Computed values

According to rev-vdW-DF2, the elementary step HCOOH* → CHOH* + O* on the Rh(111) surface precovered by 2.5 Me-amd nm⁻² (1.57 nm² cell, Me-amd: N,N'-dimethylacetamidinate) (remark: the barrier may be too high, as the path starts above the reactants' lowest state) has a O-C distance in the transition state (breaking bond) of 2.05 Å, a magnitude of the transition state's imaginary frequency (rigid slab) of 390 cm-1, a net Bader charge on the adsorbate in the transition state of -0.67 e and a zero-point correction to the forward barrier of -0.04 eV.